Simulation summary

TlFeP3O9 in P1
functional: r²SCAN+U
[110]-direction electron mass: 6.7 mₑ
electron effective mass perpendicular to the ab plane: 11 mₑ

Rb6AtCl5 in No. 12
functional: r²SCAN+rVV10
electron effective mass along a direction 4° from the reciprocal axis c*: 0.41 mₑ
electron effective mass perpendicular to that direction: 0.40 mₑ

TiAs2O7 in No. 14
functional: r²SCAN
electron effective mass at 3° from the a axis: 1.6 mₑ
electron m* (∥ b): 6.9 mₑ
electron effective mass along a direction 3° from the reciprocal axis c*: 7.2 mₑ

NaLi3Pa2Te6 in No. 12
functional: r²SCAN+rVV10
electron effective mass m_e* along the c direction: 1.4 mₑ
electron m* (∥ b): 11 mₑ
effective mass of electrons normal to the (100) plane: 27 mₑ

CaLaCrTaO6 in No. 7
functional: r²SCAN+U
electron m* (∥ b): 0.93 mₑ
a-axis electron effective mass: 1.1 mₑ

GeV2I6 in C2/m
functional: r²SCAN+U+rVV10
electron m* (∥ b): 0.38 mₑ
m_e* (4° from a*): 1.2 mₑ
electron effective mass along a direction 4° from [001]: 2.6 mₑ

Cs2RbCa2F7 in I4/mmm
functional: r²SCAN
in-plane electron effective mass m*_ab: 0.48 mₑ
electron effective mass m_e* along the c direction: 0.60 mₑ

BaCa2MoN4 in Pmn21
functional: r²SCAN
electron m* (∥ b): 1.3 mₑ
electron effective mass m_e* along the c direction: 1.7 mₑ
a-axis electron effective mass: 5.3 mₑ

Eu3MgTa2O9 in No. 164
functional: r²SCAN
in-plane electron effective mass m*_ab: 0.57 mₑ
electron effective mass m_e* along the c direction: 0.64 mₑ

Hg3GeO2F6 in No. 164
functional: r²SCAN+rVV10
in-plane electron effective mass m*_ab: 0.51 mₑ
electron effective mass m_e* along the c direction: 1.0 mₑ

zircon-type ScVO4
functional: r²SCAN
in-plane electron effective mass m*_ab: 1.3 mₑ
electron effective mass m_e* along the c direction: 0.92 mₑ

Ga3V8Mo4S24 in No. 1
functional: r²SCAN
m_e* at 14° from [1−10]: 20 mₑ
electron effective mass along a direction 14° from the reciprocal axis c*: 26 mₑ

RbRaVS4 in P21/m
functional: r²SCAN+rVV10
electron m* (∥ b): 1.5 mₑ
electron effective mass along a direction 17° from the reciprocal axis c*: 3.5 mₑ
electron effective mass at 17° from the a axis: 5.2 mₑ

C17H13AgClN3O4S in No. 2
functional: r²SCAN+rVV10
electron effective mass along a direction 19° from the reciprocal axis c*: 0.64 mₑ
electron effective mass at 17° from the a axis: 1.9 mₑ

BaFe4Ti2O11 in C2/c
functional: r²SCAN+U
electron m* (∥ b): 2.3 mₑ
m_e* at 17° from [101]: 3.5 mₑ
m_e* at 25° from [10−1]: 5.1 mₑ

SrIBr in No. 12
functional: r²SCAN+rVV10
electron m* (∥ b): 0.57 mₑ
electron effective mass along a direction 2° from [001]: 0.64 mₑ
m_e* (2° from a*): 1.3 mₑ

type-a KCuF3
functional: r²SCAN
in-plane electron effective mass m*_ab: 9.0 mₑ
electron effective mass m_e* along the c direction: 1.4 mₑ

Na4Zr3S8 in No. 166
functional: r²SCAN
in-plane electron effective mass m*_ab: 0.63 mₑ
electron effective mass m_e* along the c direction: 3.9 mₑ

NaInSnSe4 in No. 82
functional: r²SCAN+rVV10
in-plane electron effective mass m*_ab: 0.28 mₑ
electron effective mass m_e* along the c direction: 0.39 mₑ

Rb3Ce2AcSe6 in No. 12
functional: r²SCAN+rVV10
a-axis electron effective mass: 19 mₑ
electron m* (∥ b): 19 mₑ

C11H9Cl2N3O in P-1
functional: r²SCAN+rVV10
m_e* at 8° from [1−11]: 5.3 mₑ

MgZn2MnS4 in I-42m
functional: r²SCAN
in-plane electron effective mass m*_ab: 0.36 mₑ
electron effective mass m_e* along the c direction: 0.39 mₑ

CrSb(PO4)2 in No. 11
functional: r²SCAN+U
electron m* (∥ b): 2.5 mₑ

VS in Cmcm
functional: r²SCAN
electron effective mass m_e* along the c direction: 0.63 mₑ
a-axis electron effective mass: 6.4 mₑ
electron m* (∥ b): 7.3 mₑ

C13H10FNO in No. 2
functional: r²SCAN+rVV10
electron effective mass at 2° from the a axis: 3.1 mₑ
effective mass of electrons at an angle of 11° to the crystallographic b axis: 26 mₑ
electron effective mass along a direction 11° from the reciprocal axis c*: 36 mₑ

K2Ni2CoO6 in C2/m
functional: r²SCAN+U
electron m* (∥ b): 2.5 mₑ
electron effective mass at 4° from the a axis: 24 mₑ
electron effective mass along a direction 4° from the reciprocal axis c*: 44 mₑ

C13H8Cl2N6O2 in No. 2
functional: r²SCAN+rVV10
effective mass of electrons at an angle of 3° to the crystallographic b axis: 6.1 mₑ
electron effective mass at 2° from the a axis: 14 mₑ

AgTeO4 in P21/c
functional: r²SCAN
m_e* at 12° from [10−1]: 0.66 mₑ
m_e* at 9° from [101]: 1.1 mₑ
electron m* (∥ b): 1.6 mₑ

Mg(NO3)2·6H2O in P21/c
functional: r²SCAN+rVV10
electron m* (∥ b): 17 mₑ
m_e* at 4° from [10−1]: 24 mₑ
m_e* at 5° from [101]: 30 mₑ

CaMnO2 in No. 166
functional: r²SCAN+U
in-plane electron effective mass m*_ab: 0.38 mₑ
electron effective mass m_e* along the c direction: 0.40 mₑ

K2HfF6 in No. 15
functional: r²SCAN
electron effective mass along a direction 5° from [001]: 2.8 mₑ
m_e* (5° from a*): 16 mₑ
electron m* (∥ b): 16 mₑ

C18H18CuN8O16 in P-1
functional: r²SCAN+rVV10
[01−1]-direction electron mass: 8.5 mₑ